Within r2SCAN+rVV10, one Ca atom on free-standing pristine graphene (remark: this method missed its lab check; may not be converged) is found to have a binding energy at the most stable site, relative to the free atom (positive = bound) of 1.19 eV, an energy at the top of the pass-through barrier, relative to the atom far from the sheet of 10.22 eV, an energy at the most stable site relative to bulk Ca of 1.04 eV and an energy at the through-sheet saddle point with respect to bulk calcium of 12.46 eV.
A pair of hydrogen and oxygen interstitials in copper dialuminide (space group I4/mcm) (structure: θ phase, supercell: 96 sites, pair distance: 2.90 Å, shared host neighbours: none, H coordination: 2 Al, O coordination: 4 Al) was studied in PBEsol on rescaled r2SCAN geometries (remark: not checked against measurements), where its binding energy (positive for attraction) equals 0.085 eV.
one Pt atom on free-standing monolayer 1T-TiS2 with one S vacancy in the upper face was studied in rev-vdW-DF2 on r2SCAN+rVV10 geometries (remark: the same calculation in r2SCAN+rVV10 missed its lab check), where its binding energy at the most stable site, relative to the free atom (positive = bound) equals 5.32 eV, its energy at the top of the pass-through barrier, relative to the atom far from the sheet equals -3.50 eV, its energy change from an adatom on the pristine sheet to the most stable site equals -0.66 eV and its energy difference between the penetration transition state and an adatom on the pristine sheet, positive if the transition state is higher equals 1.16 eV.
Within r2SCAN, interstitial O paired with W substituting for Al in aluminum (space group Fm-3m) (108-site supercell, pair separation 3.44 Å, 2 common host neighbors, O coordinated by 4 Al) (remark: not checked against measurements; may not be converged with the k-mesh) is found to have a binding energy (positive for attraction) of 0.012 eV.
The O-O pair (interstitial O) in Cu (space group Fm-3m) (108-site supercell, 3.73 Å apart, sharing 1 host neighbour, each O beside 6 Cu) was studied in RPBE on rescaled r2SCAN geometries (remark: not checked against measurements), where its binding energy (positive for attraction) equals -0.065 eV.
one Ni atom on free-standing monolayer 1H-MoS2 with two neighbouring S vacancies in the upper face was studied in rev-vdW-DF2 on r2SCAN+rVV10 geometries (remark: the same calculation in r2SCAN+rVV10 missed its lab check), where its binding energy at the most stable site, relative to the free atom (positive = bound) equals 4.39 eV and its energy change from an adatom on the pristine sheet to the most stable site equals -0.97 eV.
one N atom on free-standing graphene with a six-atom hole (one ring) whose 6 rim atoms are replaced by N was studied in r2SCAN+rVV10 (remark: barely checked against measurements), where its binding energy at the most stable site (relative to the free atom, positive if bound) equals 1.99 eV, its energy relative to ½ N2 (at its deepest site) equals 2.79 eV and its energy relative to an adatom on the pristine sheet (at its deepest site) equals -1.53 eV.
The interstitial O-O pair in ruthenium aluminide (space group Pm-3m) (structure type: CsCl, supercell size: 108 sites) was studied in r2SCAN (remark: not checked against measurements; the interaction reaches far, so further shells and periodic images may matter), where its maximum binding energy among the configurations examined (attraction positive) equals -0.221 eV.
one Ir atom on free-standing pristine graphene, at 4% biaxial tension was studied in r2SCAN+rVV10 (remark: this method missed its lab check), where its binding energy at the most stable site, relative to the free atom (positive = bound) equals 1.56 eV, its energy at the top of the pass-through barrier, relative to the atom far from the sheet equals 3.20 eV, its energy at the most stable site relative to bulk Ir equals 6.03 eV and its energy at the through-sheet saddle point with respect to bulk iridium equals 10.79 eV.
one Sb atom on free-standing monolayer 1H-WSe2 with one W vacancy was studied in HSE06+rVV10 on r2SCAN+rVV10 geometries (remark: the same calculation in r2SCAN+rVV10 missed its lab check), where its binding energy at the most stable site, relative to the free atom (positive = bound) equals 4.50 eV, its energy at the top of the pass-through barrier, relative to the atom far from the sheet equals -1.72 eV, its energy change from an adatom on the pristine sheet to the most stable site equals -4.20 eV and its energy difference between the penetration transition state and an adatom on the pristine sheet, positive if the transition state is higher equals -1.41 eV.
The In-Rh pair (In on Ag's site and Rh on Ag's site) in Ag (space group Fm-3m) (108-site supercell) was studied in RPBE on rescaled r2SCAN geometries (remark: the same calculation in r2SCAN missed its lab check on indium's pairs in Cu and Ag), where its maximum binding energy among the configurations examined (attraction positive) equals 0.175 eV.
single Co atom on Se-deficient freestanding monolayer 1T-HfSe2, one Se atom removed from the top surface was studied in RPBE on r2SCAN+rVV10 geometries (remark: the same calculation in r2SCAN+rVV10 missed its lab check), where its binding energy at the most stable site, relative to the free atom (positive = bound) equals 3.80 eV, its energy at the top of the pass-through barrier, relative to the atom far from the sheet equals -2.23 eV, its energy change from an adatom on the pristine sheet to the most stable site equals -0.89 eV and its energy difference between the penetration transition state and an adatom on the pristine sheet, positive if the transition state is higher equals 0.68 eV.